DFT (PBEsol) run on tetragonal FeCo4In5 in #123 finished: atomic volume = 14.8 Å^3/atom
PET-OMat-S (machine-learned potential) run on orthorhombic NiTaMo4 in #65 (remark: without LO-TO splitting) finished: maximum zone-center phonon frequency (no LO-TO splitting) = 228 cm⁻¹
r2SCAN meta-GGA run on monoclinic NbMoCo in #8, Cm order (remark: doubtful: it includes the strain energy of another functional's geometry) finished: ΔE_f = 0.22 eV per atom
r2SCAN meta-GGA run on cubic ZrMnIrSn in #216, on the lattice of TiMnIrSn finished: calculated band gap = 0.00 eV